Calculated properties

crystal  case  theory  remark  E(parent bulk) − E(monoclinic P21/c bulk) [meV per cation]
isolated HfO2(011) slab of 8 cation layers cleaved from the bulk polar orthorhombic Pmn21 phase  indexed to lattice parameters 3.4, 5.1 and 3.8 Å, clean slab, sides designated by its bulk-truncated polarization  LDA on r2SCAN+rVV10 geometries  not checked against measurements  101.0